First-principles data

formula	system	theory	remark	shortest edge of the pseudocubic cell [Å]	middle edge of the pseudocubic cell [Å]	longest edge of the pseudocubic cell [Å]
polar orthorhombic (Pca21) ZrO₂ with Y on 6.25% of the cation sites and Ta on 6.25% of the cation sites	epitaxially strained to the (001) plane of the polar phase at +2% biaxial strain, in its own lowest-energy orientation, single Zr₂₈Y₂Ta₂O₆₄ SQS	PBEsol	not checked against measurements	4.996	5.160	5.366
centrosymmetric orthorhombic (Pbcn) HfO₂ with Ni dopants on 3.12% of the metal sites and dopant-compensating vacancies on 1.56% of the O sites	no applied stress, one SQS realization with cell contents Hf₃₁NiO₆₃	r²SCAN	not checked against measurements	4.905	5.222	5.728